Computed values

1. CsK2MnF7 [P4/mbm]: PBE+U ΔE_f -2.91 eV/atom